Calculated properties

RPBE on r2SCAN geometries run on niobium nitride in P6̄m2, No. 187, Bi diffusing by the vacancy mechanism, on Nb's site, paired with a vacancy of Nb, rich limits set by the pure elements or spontaneous vacancies, ignoring other compounds (remark: the same calculation in r2SCAN missed its lab check; diffusion in real samples may be far faster) finished: activation energy for diffusion including vacancy formation in the niobium-rich limit = 5.44 eV, activation energy for diffusion including vacancy formation in the nitrogen-rich limit = 3.53 eV
RPBE on r2SCAN geometries run on HfC in Fm-3m, Nb migration by the vacancy mechanism, on Hf's site, paired with a vacancy of Hf, rich limits set by the pure elements or spontaneous vacancies, ignoring other compounds (remark: the same calculation in r2SCAN missed its lab check; diffusion in real samples may be far faster) finished: activation energy for diffusion including vacancy formation in the hafnium-rich limit = 12.98 eV, activation energy for diffusion including vacancy formation in the carbon-rich limit = 11.86 eV